DFT results

| Formula | Space group | System | Functional | Remark | Surface formation energy [J m-2] |
|---|---|---|---|---|---|
| tetragonal Mg3AuAg2 | P4/mmm | (110) surface, 9.3 Å slab | r2SCAN | - | 0.9 |
| monoclinic FeCo4Ni8 | C2/m | (100) surface, 3.9 Å slab | AM05 | doubtful: it includes the strain energy of another functional's geometry | 3.4 |
| tetragonal Cs2MgI4 | I4/mmm | (100) surface, 11.6 Å slab | HSE03 | doubtful: it includes the strain energy of another functional's geometry | 0.1 |
| orthorhombic BaMnF4 | Cmc21 | (010) surface, 22.6 Å slab | r2SCAN+rVV10 | not the ground state; doubtful: it includes the strain energy of another functional's geometry | 0.5 |
| SrZnSn2 | P21/m | (010) surface, 11.3 Å film | r2SCAN+SOC | doubtful: it includes the strain energy of another functional's geometry | 0.6 |
| tetragonal NiGe4 | P4/nbm | (101) surface, 7.6 Å slab | PET-OMat-S (machine-learned potential) | - | 0.6 |
| CsRbO2Cl | Cm | (010) surface, 7.3 Å film | HSE06 | doubtful: it includes the strain energy of another functional's geometry | 0.1 |
| orthorhombic Sc2CuS | Cmcm | (001) surface, 11.2 Å slab | r2SCAN | - | 1.4 |
| hexagonal Y3NiGa3Sn2 | P-62m | (10-10) surface, 18.7 Å slab | HSE03 | doubtful: it includes the strain energy of another functional's geometry | 0.8 |
| orthorhombic MoPt2Ge3 | Pmc21 | (010) surface, 9.3 Å slab | HSE06 | doubtful: it includes the strain energy of another functional's geometry | 2.3 |
| hexagonal SrAuAs | P63/mmc | (11-20) surface, 11.1 Å slab | r2SCAN | - | 0.8 |
| rhombohedral ZnGa4As4S | R3m | (11-20) surface, 4.0 Å slab | HISS+SOC | doubtful: it includes the strain energy of another functional's geometry | 0.6 |